Computed values

Cd2Hg2S3Se(11-20) surface (P3m1, #156), thickness t = 10.7 Å by PBEsol → ionization energy 5.64 eV
K2Sb2HfS6(10-10) surface (P-3, #147), thickness t = 17.6 Å by PBE → ionization energy 4.05 eV
Cd4I3Br3Cl2, 2D slab by PBE0@PBE (remark: doubtful) → ionization energy 7.49 eV
Ga3NAs2(11-20) surface (P3m1, #156), thickness t = 5.6 Å by PBE → ionization energy 4.88 eV
SnGeN2(010) surface (Ima2, #46), thickness t = 11.7 Å by HSE06@PBE → ionization energy 4.80 eV
Ge2STe(010) surface (Cm, #8), thickness t = 4.0 Å by rSCAN → ionization energy 5.27 eV
Ga2NP(11-20) surface (P3m1, #156), thickness t = 7.0 Å by PBEsol → ionization energy 5.33 eV
In2AlSb3(100) surface (I-4m2, #119), thickness t = 9.1 Å by rSCAN → ionization energy 4.90 eV
SrCdZnAs2(11-20) surface (P3m1, #156), thickness t = 6.5 Å by PBEsol → ionization energy 3.94 eV
rock-salt strontium monotelluride(110) surface, thickness t = 9.4 Å by PBE → ionization energy 4.22 eV
GeSiN2O(100) surface (P2_1, #4), thickness t = 19.3 Å by PBE → ionization energy 6.76 eV
Li4BaN2(110) surface (I4_1/amd, #141), thickness t = 6.8 Å by PBEsol → ionization energy 1.94 eV